rev-vdW-DF2+SOC gives MoCoNi (P3m1) an electronic density of states near the Fermi level (within about 0.2 eV) of 1.153 states/eV per atom, a maximum site-projected spin moment of 0.754 μ_B and a maximum magnitude of the site-projected orbital moment of 0.048 μ_B.